formula, case, functional, remark, result
abstraction reaction Ti(CH3)Cl3 + H → Ti(CH3)Cl2 + HCl in the gas phase, -, transition-state theory with Eckart tunneling on ωB97M-V//ωB97X-D3(BJ), not checked against measurements; a far lower saddle may exist, "log10 of the reaction probability per collision (100 °C, high-pressure limit) -3.8; log10 of the reaction probability per collision (200 °C, high-pressure limit) -3.4; log10 of the reaction probability per collision (300 °C, high-pressure limit) -3.1; log10 of the reaction probability per collision (400 °C, high-pressure limit) -2.9"
loss of H⁺ from [Zr(OH)3(H2O)3]⁺ to give [Zr(OH)4(H2O)2] in water, -, DLPNO-CCSD(T)/CBS//B3LYP-D4 plus ωB97M-V/SMD solvation with no outer waters and a literature proton hydration energy, the same calculation in ωB97M-V/SMD missed its lab check; the method's mean absolute error on like measurements is 4.4 log units, pKa at 25 °C 5.1
HfO2 (polar orthorhombic Pca2₁) doped with Mg on 3.12% of the cation sublattice and charge-balanced by vacancies on 1.56% of O sites, "fully relaxed (zero stress), one Hf31MgO63 SQS realization, single ferroelectric domain, Voigt axes 1 ∥ long lattice vector and 3 ∥ P counted from fluorite", r2SCAN+rVV10, not checked against measurements, elastic constant C44 92 GPa; elastic constant C55 90 GPa; elastic constant C66 130 GPa
"methylated amorphous SiO2 (a model of SiOCH), with 2.8 Si-CH3 and 1.4 OH per nm²", "inhibitor layer of butanoic acid (bound by nPrCOOH + OH* → C4H7O2* + H2O), 1.45 nm² cell", rev-vdW-DF2//r2SCAN+rVV10, r2SCAN+rVV10 missed its lab check on layers' densities and losses; another form might fill its gaps; one patch of a glass that a learned potential made; the slab may have a lower form, reaction energy per added molecule (from 0 to 0.7 per nm²) -0.10 eV; reaction energy per added molecule (from 0.7 to 1.4 per nm²) 0.79 eV
the gas-phase dissociative electron attachment e⁻ + AlH2(OMe) → AlH(OMe)⁻ + H, -, ωB97M-V//ωB97X-D3(BJ), not checked against measurements, thermochemical threshold energy at 0 K 2.44 eV
glassy InGaZnO4, "O atom (bonded to 2 In and 2 Ga; 3.10 Å from the defect) at an O vacancy (charge 0; the missing O was bonded to 1 Ga and 3 Zn; nearest metals Zn at 1.7 Å, Zn at 1.8 Å, Ga at 1.8 Å, Zn at 2.6 Å and In at 3.4 Å)", r²SCAN, such values missed their lab check; a learned potential made the glass, quadrupole coupling C_Q of ¹⁷O -3.32 MHz; field-gradient asymmetry η 0.60
the reaction Mo(C2H4)F4* → MoF4* + C2H4* on Mo(110), -, harmonic transition-state theory on rev-vdW-DF2, this method missed its lab check on barriers; the saddle has no imaginary mode on a rigid slab, "log10 of the forward rate constant in s⁻¹ (200 °C) 5.4; log10 of the forward rate constant in s⁻¹ (300 °C) 6.8; log10 of the forward rate constant in s⁻¹ (400 °C) 7.7; log10 of the backward rate constant in s⁻¹ (300 °C, per site at unit coverages) 2.0"
lone cobalt atom on ruthenium (0001) carrying 25% of a monolayer of sulfur, -, RPBE, not checked against measurements; the added element's arrangement is assumed, hopping diffusion barrier in the easiest direction 0.313 eV